First-principles data

YCo2GeSi (space group I4mm, no. 107) | DFT (r2SCAN) | cell volume per atom: 15 Å^3/atom
SrCa4Mg (space group Pmma) | DFT (r2SCAN) | formation energy: 0.0 eV atom⁻¹
Fe6GeSi (space group P4/mmm) | DFT (r2SCAN) | magnetic moment: 1.9 Bohr magnetons per atom
NbRhSb (space group F-43m, no. 216) | DFT (r2SCAN) | average Bader volume per Nb atom: 15.8 Å³ | average Bader volume per Rh atom: 19.8 Å³ | average Bader volume per Sb atom: 23.7 Å³
La2RuCu (space group Fm-3m) | DFT (r2SCAN) | nearest-neighbour bond length d(La–Cu): 3.11 angstrom | nearest-neighbour bond length d(La–Ru): 3.11 angstrom
Sc7InS5 (space group Cmcm, no. 63) | DFT (r2SCAN) | number of 3p electrons per sulfur atom in filled states: 4.7 | normalized first moment of the occupied S 3p projected density of states about E_F: -5.59 eV
AgPdTi2F11 (space group C2/m, no. 12) | DFT (r2SCAN) | electric field gradient (EFG) V_zz at silver nuclei: 7.05 ×10²¹ V/m² | η of the EFG at Ag: 0.63 | electric field gradient (EFG) V_zz at titanium nuclei: -5.45 ×10²¹ V/m² | η of the EFG at Ti: 0.82 | size of the Ti NMR quadrupolar coupling C_Q: 32.5 MHz | maximum titanium nuclear quadrupole resonance (NQR) frequency: 6.47 MHz
K4(O2)6Cl (space group Im-3) | DFT (r2SCAN) | electron effective mass for density of states calculations: 2.1 m_e | effective density of states in the conduction band at 300 K: 7.4e+19 per cm³ | energy offset of the next same-spin conduction band: 0.10 eV | exchange splitting between the conduction band minima of the two spin channels: 0.09 eV | effective hole mass: 5.4 m_e | hole DOS mass m_dh: 4.7 m_e
CeIrPtSi2 (space group P4/nmm, no. 129) | DFT (r2SCAN) | plasma energy ħω_p: 2.80 eV | r.m.s. Fermi speed: 3.55 ×10⁵ m/s | ρλ: 24.9 ×10⁻¹⁶ Ω m² | lowest Drude plasma frequency: 1.77 eV | maximum plasma frequency: 3.19 eV | product of bulk resistivity and mean free path (ρ_0λ) along the optimal axis: 19.6 ×10⁻¹⁶ Ω m²
C14H16N2O6Zn (space group P-1, no. 2) | hybrid DFT (HSE06) | calculated band gap E_g: 4.3 eV
SeBrCl3 (space group Cc, no. 9) | r2SCAN+rVV10 | electron effective mass for density of states calculations: 2.5 m_e | effective density of states in the conduction band at 300 K: 9.8e+19 per cm³ | energy of the next conduction band above the lowest one: 0.00 eV | effective hole mass: 2.0 m_e | hole DOS mass m_dh: 2.0 m_e | valence band effective density of states N_v at 300 K: 6.9e+19 per cm³
Na4TlRh3O8 (space group R-3m, no. 166) | DFT (r2SCAN) | calculated band gap E_g: 1.6 eV
La2MnPt3As4 (space group P-4m2, no. 115) | DFT (r2SCAN) | calculated density: 10.2 g cm⁻³
TaNi2Ir (space group Amm2, no. 38) | DFT (r2SCAN) | average Bader volume per Ta atom: 12.1 Å³ | average Bader volume per Ni atom: 11.6 Å³ | average Bader volume per Ir atom: 17.1 Å³
Ti2Ta3Nb2 (space group C2/m, no. 12) | DFT (r2SCAN) | ⟨q_Bader⟩(Ti): 0.98 e | ⟨q_Bader⟩(Ta): -0.56 e | ⟨q_Bader⟩(Nb): -0.15 e
BaMg11Pd (space group C2/m, no. 12) | DFT (r2SCAN) | interband imaginary permittivity ε″ at 0.5 eV: 126 | interband imaginary permittivity ε″ at 0.75 eV: 70 | interband imaginary permittivity ε″ at 1 eV: 37 | interband imaginary permittivity ε″ at 1.25 eV: 32 | interband imaginary permittivity ε″ at 1.5 eV: 29 | interband imaginary permittivity ε″ at 2 eV: 14